Simulation summary

compound; symmetry; case; method; ionization potential [eV]; expt.
K2CuAs; Cmcm; (100) surface; r2SCAN; 1.58; -
IrTaO4(100) slab; I41md, No. 109; -; r2SCAN; 5.79; -
CsYHgSe3(010) slab; Cmcm, No. 63; -; r2SCAN; 3.02; -
La4Ti3O12; R-3; (0001) surface; r2SCAN+rVV10; 5.52; -
YVO4 (yttrium orthovanadate); I41/amd, No. 141; (100) surface; r2SCAN; 7.57; -
thortveitite-type indium disilicate(110) slab; -; -; r2SCAN; 7.58; -
SrAg2GeS4(100) slab; I-42m, No. 121; -; r2SCAN; 5.38; -
inverse spinel zinc orthostannate(100) slab; P4122, No. 91; -; r2SCAN+rVV10; 6.39; Zn2SnO4 (Fd-3m): ionisation energy 7.94 eV